According to PBEsol+D3, Sn substituting for Te in wurtzite CdTe (P63mc) (1 in 18) (remark: doubtful) has a net spin moment of the cell of 0.234 μB and a largest spin moment on one atom of 0.037 μB. At the HSE06 level, Ni on the Fe site in cubic Sc2FePt intermetallic (Fm-3m, no. 225) (1/8 substitution) (remark: doubtful) shows a net spin moment of the cell of 3.714 μB and a largest spin moment on one atom of 1.773 μB. At the PBEsol level, Br on the O site in 2H-AlCuO2 (1/16 substitution) (remark: doubtful) shows a net spin moment of the cell of 0.085 μB and a largest spin moment on one atom of 0.018 μB. According to r²SCAN, Bi on the Mn site in trigonal Ca2MnO3 (calcium manganese oxide) (P-3m1, no. 164) (1/4 substitution) (remark: doubtful) has a net spin moment of the cell of 14 μB. At the SCAN level, Cu on the vanadium site in orthorhombic Mg3V2O8 (magnesium vanadium oxide) (Cmce, no. 64) (1/4 substitution) shows a net spin moment of the cell of 4 μB and a largest spin moment on one atom of 0.951 μB. At the DD-RSH-CAM level, Au substituting for Mg in MgZnS2 (P3m1) (1 in 9) shows a net spin moment of the cell of 1 μB. According to AM05, Fe substituting for B (6-fold site) in MgB4 (Pnma) (1 in 32) (remark: doubtful: the moment doesn't fit the electron count, so bands are partly filled on this k-mesh) has a net spin moment of the cell of 0.503 μB and a largest spin moment on one atom of 0.250 μB. According to BLYP, a neutral native Rb interstitial in trigonal RbFeGaF6 (rubidium iron gallium fluoride) (P312, no. 149) (supercell of 27 atoms) has a net spin moment of the cell of 11.05 μB and a largest spin moment on one atom of 3.463 μB.